compound, space group, system, expt., functional, remark, result
calcite calcium carbonate, No. 167, -, bulk modulus 71 GPa (calcite), DFT (PBEsol), -, K0 81 GPa
AlGaTe₃, No. 36, -, -, r2SCAN+D3(BJ), doubtful, electron band mass 0.27 m0
zirconium monotelluride, No. 129, -, -, optB88-vdW, without LO-TO splitting, highest phonon wavenumber at q = 0 (without LO–TO splitting) 195 cm^-1
ZnSiBi₂, No. 122, -, -, PET-OMat-S (machine-learned potential), -, formation energy from the elements 0.24 eV atom⁻¹
Zn₃CuCa₂, No. 166, -, -, DFT (PBEsol), -, C33 102.6 GPa; C44 28.73 GPa; ħω_p (directional average) 5.717 eV; intraband plasma frequency ωp (E ∥ ab) 5.969 eV; unscreened plasma frequency along c 5.175 eV; direction-averaged ρλ 10.86 10⁻¹⁶ Ω m²
PbSiGe₄, No. 9, -, -, DFT-LDA, -, "near-Fermi-level density of states (DOS, window half-width ≈ 0.4 eV) 0.076 states/eV per atom"
YLuCu2Te4, P2/m, -, -, r2SCAN+D3(BJ)-ATM, -, formation energy from the elements -1.02 eV atom⁻¹
AlGa₃N₂Sb₂, No. 25, -, -, r2SCAN meta-GGA, -, mean atomic volume 18.5 Å^3/atom
NiIr3, Pm-3m, -, -, r2SCAN+SOC, -, max. atomic spin moment ms 0.826 μB; largest absolute orbital contribution to an atom's magnetic moment 0.079 μB
TiAgCuFr₂Se₄, No. 21, using the Fr₂CuAgTiTe₄ cell parameters, -, PET-MAD-S 1.6+D3(BJ) (machine-learned potential), without LO-TO splitting, highest phonon wavenumber at q = 0 (without LO–TO splitting) 296 cm^-1
RhSrKH₆, No. 216, +2% (110) biaxial strain, -, RS-DDH, -, computed band gap 5.36 eV
InZrHf, No. 129, -, -, BEEF-vdW, -, "near-Fermi-level density of states (DOS, window half-width ≈ 0.2 eV) 0.917 states/eV per atom"